Simulation summary

1. W2Se3Te, S substituting for Se (site 1 of 3) in a sheet, 8.33% S: rSCAN (remark: doubtful) electron affinity 5.24 eV
2. RhTeBr in C2/m, #12, ultrathin sheet, 2-layer-thick film: LDA electron affinity 4.68 eV
3. cesium rubidium zinc phosphide (CsRbZn2P2) in P-3m1, #164, (11-20) surface, 10.2 Å thick: HISS electron affinity 1.82 eV
4. In2GaP2Sb in Cm, (010) surface, 6.3 Å film: HSE12s electron affinity 4.48 eV